Calculated properties

Formula & Symmetry & Theory & Energy of mixing from Ti and Ag in the P63/mmc structure [meV/atom] \\
\hline
Ti$_{3}$Ag & Imm2 & EAM (force field) & -7.999 \\